DFT results

[WC] Bi1 Sb1 Te3, nanosheet: ionization potential = 5.22 eV
[PBE] Ga1 In3 Te4 (space group I-42m): formation energy = -0.32 eV/atom
[EAM (force field)] Co3 Ni1 Pd4 (space group R-3m): shear modulus (Hill average) = 59.90 GPa, Young's modulus (Hill average) = 162.0 GPa, elastic constant C11 = 279.9 GPa, elastic constant C12 = 141.2 GPa, elastic constant C13 = 124.8 GPa, elastic constant C33 = 298.9 GPa
[PBEsol] Hf1 Ti1 (space group C2/m): volume = 19.2 Å³/atom